| formula | symmetry | theory | energy of mixing from CoAsO4 and CoPO4 in the C2/m structure [meV/atom] |
|---|---|---|---|
| triclinic AsCo2O8P | P-1, #2 | vdW-DF3-opt1 | 6.959 |